## Cl substituting for Al at the coincidence interface of Al-terminated θ-CuAl2(001) with Ti(0001), A = 1.08 nm² per solute, coincidence lattice of 3:15 surface meshes, azimuthal rotation 15°, Ti strained by 0.1% and -3.6%
r²SCAN results
remark: this method missed its lab check; an idealized interface, with no sites tried inside the Ti; the partner has distorted; the host has moments that may be an artifact; the interface was relaxed in a higher electronic state; the conductor would break within itself first
ΔW_sep per solute atom (Rice-Wang), solute on the Ti fracture surface, negative for embrittlement: -2.52 eV
segregation-induced change in ideal work of fracture per unit area, solute ending up on the Ti fracture surface: -0.37 J/m²

## Ti at the Ru(0001)/Ta-terminated WC-type TaN(0001) coincidence interface, Γ = 1/1.01 atoms/nm², 16:13 interface supercell, twisted by 13.9°, TaN lattice strained 2.2% and 2.2%
GGA-PBEsol results
remark: the same calculation in r2SCAN missed its lab check; an idealized interface, with no sites tried inside the TaN; the conductor would break within itself first
ΔW_sep per solute atom (Rice-Wang), solute on the Ru fracture surface, negative for embrittlement: -0.33 eV

## Sc-site Cu at the [001] symmetric tilt Σ5 (310) boundary in the L1₂ intermetallic Al3Sc, one impurity atom per 1.06 nm²
GGA-PBEsol results
remark: not checked against measurements
Rice-Wang change in work of separation per solute atom, solute left in its as-cleaved position (negative if embrittling): -0.14 eV

## Zr at the coincidence interface of Cu(111) with Si-terminated 3C-SiC(111), one solute atom per 0.72 nm², matched at 13:9 surface cells, rotated by 13.9°, SiC strained by -1.4% and -1.4%
RPBE results
remark: the same calculation in r2SCAN missed its lab check; an idealized interface, with no sites tried inside the SiC; the conductor would break within itself first; includes a transfer of charge that parted faces wouldn't have
Δ(2γ_int) per solute atom in the Rice-Wang model, solute on the SiC fracture surface (negative = embrittling): 0.55 eV

## Cl segregant at the N-terminated Cu(111)/TiN(111) coincidence interface, Γ = 1/0.66 atoms/nm², 4:3 interface supercell, twisted by 30°, TiN lattice strained -2.4% and -2.4%
r²SCAN results
remark: this method missed its lab check; an idealized interface, with no sites tried inside the TiN
Δ(2γ_int) per solute atom in the Rice-Wang model, solute on the TiN fracture surface (negative = embrittling): -3.41 eV
solute effect on work of separation, ΔW_sep per unit area, solute on the TiN cleavage surface: -0.82 J/m²

## Mg at the coincidence interface of Mo(110) with O-terminated α-quartz SiO2(0001), one solute atom per 1.19 nm², matched at 17:6 surface cells, rotated by 4.7°, SiO2 strained by -0.9% and -4.3%
r²SCAN results
remark: this method missed its lab check; an idealized interface, with no sites tried inside the SiO2; the partner has distorted; the conductor would break within itself first; the fracture surfaces are metastable; the bare oxygen-rich face may have a lower form
ΔW_sep per solute atom (Rice-Wang), solute on the Mo fracture surface, negative for embrittlement: -0.64 eV
segregation-induced change in ideal work of fracture per unit area, solute ending up on the Mo fracture surface: -0.09 J/m²

## Sc segregated at the Σ5 (210)[001] symmetric tilt grain boundary in fcc Rh, one impurity atom per 0.81 nm²
r²SCAN results
remark: only its sign was checked against measurements; the host has moments that may be an artifact
solute-induced change in the work of separation per solute atom in the Rice-Wang model, lowest-energy site on either fracture surface (negative = embrittling): -0.31 eV
change in work of separation per unit area (solute at its most stable site on either fracture surface): -0.06 J/m²

## C_i at the (101) twin in C54 TiSi2, 1 solute atom per 0.80 nm², axes chosen with a < b < c
r²SCAN results
remark: not checked against measurements; the host has moments that may be an artifact
solute-induced change in the work of separation per solute atom in the Rice-Wang model, lowest-energy site on either fracture surface (negative = embrittling): -1.26 eV
change in work of separation per unit area (solute at its most stable site on either fracture surface): -0.25 J/m²
fracture-surface segregation energy, lowest over the sites of both surfaces, relative to interstitial solute in bulk TiSi2 (negative = attractive): -2.31 eV

## Mo solute at the hcp Ru Σ7 (0001) twist grain boundary, one impurity atom per 1.33 nm²
r²SCAN results
remark: only its sign was checked against measurements
Rice-Wang change in work of separation per solute atom, solute left in its as-cleaved position (negative if embrittling): 0.04 eV
Δ(2γ_int), solute left at its as-cleaved site: 0.00 J/m²

## interstitial H at the Si-terminated CoSi2(111) ∥ N-terminated WC-prototype TaN(0001) coincidence interface, Γ = 1/0.86 atoms/nm², 7:12 interface supercell, twisted by 10.9°, TaN lattice strained -2.2% and -2.2%
RPBE results
remark: the same calculation in r2SCAN missed its lab check; an idealized interface, with no sites tried inside the TaN; a lower structure may exist; the clean interface may be only metastable; the conductor would break within itself first; the fracture surfaces are metastable
Δ(2γ_int) per solute atom in the Rice-Wang model, solute on the CoSi2 fracture surface (negative = embrittling): -0.30 eV

## N at the bcc Mo Σ5 (310)[001] symmetric tilt GB, one impurity atom per 0.78 nm²
RPBE results
remark: only its sign in r2SCAN was checked against measurements
Rice-Wang change in work of separation per solute atom, solute left in its as-cleaved position (negative if embrittling): -0.96 eV

## S replacing Si at the Σ5 (310) symmetric tilt boundary about [001] in fluorite-structured CoSi2, one impurity atom per 0.89 nm²
GGA-PBEsol results
remark: not checked against measurements; the fracture surfaces are metastable
solute-induced change in the work of separation per solute atom in the Rice-Wang model, lowest-energy site on either fracture surface (negative = embrittling): -1.09 eV

## Te at the Σ9 (221)[1-10] symmetric tilt grain boundary in fcc Cu, one solute atom per 0.77 nm²
RPBE results
remark: only its sign in r2SCAN was checked against measurements
solute-induced change in the work of separation per solute atom in the Rice-Wang model, lowest-energy site on either fracture surface (negative = embrittling): -2.17 eV

## cobalt at the coincidence-lattice interface of ruthenium (0001) with the titanium-terminated (111) face of TiN, Γ = 1/1.01 atoms/nm², 16:13 interface supercell, twisted by 13.9°, TiN lattice strained 0.3% and 0.3%
r²SCAN results
remark: this method missed its lab check; an idealized interface, with no sites tried inside the TiN; the conductor would break within itself first
ΔW_sep per solute atom (Rice-Wang), solute on the Ru fracture surface, negative for embrittlement: 0.04 eV
segregation-induced change in ideal work of fracture per unit area, solute ending up on the Ru fracture surface: 0.01 J/m²

## H segregated to the coincidence interface between Cu(111) and Ti(0001), A = 0.66 nm² per solute, coincidence lattice of 4:3 surface meshes, azimuthal rotation 30°, Ti strained by -0.6% and -0.6%
r²SCAN results
remark: this method missed its lab check; an idealized interface, with no sites tried inside the Ti; the conductor would break within itself first
ΔW_sep per solute atom (Rice-Wang), solute on the Ti fracture surface, negative for embrittlement: -0.71 eV
segregation-induced change in ideal work of fracture per unit area, solute ending up on the Ti fracture surface: -0.17 J/m²

## interstitial B at the coincidence interface of C54 TiSi2(001) with Si-terminated 3C-SiC(111), 0.59 nm² per solute atom, 3:7 coincidence of surface unit cells, 10.7° in-plane rotation, strain in SiC of 1.6% and 1%, a-axis shortest and c-axis longest
GGA-PBEsol results
remark: the same calculation in r2SCAN missed its lab check; an idealized interface, with no sites tried inside the SiC; a lower, rearranged form isn't counted; includes a transfer of charge that parted faces wouldn't have
Δ(2γ_int) per solute atom in the Rice-Wang model, solute on the SiC fracture surface (negative = embrittling): -1.12 eV

## Co at the Mo(001)/TiN(001) coincidence interface, Γ = 1/0.79 atoms/nm², 8:9 interface supercell, twisted by 45°, TiN lattice strained -0.7% and -0.7%
RPBE results
remark: the same calculation in r2SCAN missed its lab check; an idealized interface, with no sites tried inside the TiN
Δ(2γ_int) per solute atom in the Rice-Wang model, solute on the TiN fracture surface (negative = embrittling): 4.08 eV

## P at the coincidence interface of Mo(110) with Ta-terminated WC-type TaN(0001), one solute atom per 1.05 nm², matched at 15:14 surface cells, rotated by 0.4°, TaN strained by 1.4% and -0.7%
RPBE results
remark: the same calculation in r2SCAN missed its lab check; an idealized interface, with no sites tried inside the TaN
ΔW_sep per solute atom (Rice-Wang), solute on the Mo fracture surface, negative for embrittlement: -1.79 eV

## H segregated at the Σ5 (210)[001] symmetric tilt grain boundary in fcc Ir, one impurity atom per 0.83 nm²
GGA-PBEsol results
remark: only its sign in r2SCAN was checked against measurements; the fracture surfaces are metastable
solute-induced change in the work of separation per solute atom in the Rice-Wang model, lowest-energy site on either fracture surface (negative = embrittling): -0.82 eV

## interstitial N at the Σ11 (113)[1-10] symmetric tilt grain boundary in fluorite NiSi2, one solute atom per 0.72 nm²
RPBE results
remark: not checked against measurements
solute-induced change in the work of separation per solute atom in the Rice-Wang model, lowest-energy site on either fracture surface (negative = embrittling): -0.68 eV

## B at the bcc W Σ9 (114)[1-10] symmetric tilt GB, one impurity atom per 0.85 nm²
GGA-PBEsol results
remark: only its sign in r2SCAN was checked against measurements
solute-induced change in the work of separation per solute atom in the Rice-Wang model, lowest-energy site on either fracture surface (negative = embrittling): 0.46 eV

## Ag at the coincidence interface of Cu(111) with β-Si3N4(0001), one solute atom per 0.50 nm², matched at 9:1 surface cells, rotated by 0°, Si3N4 strained by -0.3% and -0.3%
GGA-PBEsol results
remark: the same calculation in r2SCAN missed its lab check; an idealized interface, with no sites tried inside the Si3N4; the conductor would break within itself first; the fracture surfaces are metastable; includes a transfer of charge that parted faces wouldn't have
Δ(2γ_int) per solute atom in the Rice-Wang model, solute on the Si3N4 fracture surface (negative = embrittling): 0.34 eV

## S substituting for Ni at the metastable form of the coincidence interface of NiAl(110) with N-terminated wurtzite AlN(000-1), Γ = 1/0.93 atoms/nm², 8:11 interface supercell, twisted by 12.4°, AlN lattice strained 3.7% and -2.7%
GGA-PBEsol results
remark: the same calculation in r2SCAN missed its lab check; an idealized interface, with no sites tried inside the AlN; the clean interface may be only metastable; a lower, rearranged form isn't counted; the conductor would break within itself first; the fracture surfaces are metastable; includes a transfer of charge that parted faces wouldn't have
Δ(2γ_int) per solute atom in the Rice-Wang model, solute on the AlN fracture surface (negative = embrittling): -2.50 eV

## S substituting for Si at the coincidence interface of Si-terminated CoSi2(111) with two sheets of graphene, solute density one per 1.10 nm², 3:7 coincidence cell, 10.9° rotation, graphene strained by 0.1% and 0.1%
r²SCAN+rVV10 results
remark: the same calculation in r2SCAN missed its lab check; an idealized interface, with no sites tried inside the graphene
Δ(2γ_int) per solute atom in the Rice-Wang model, solute on the CoSi2 fracture surface (negative = embrittling): 0.00 eV
solute effect on work of separation, ΔW_sep per unit area, solute on the CoSi2 cleavage surface: 0.00 J/m²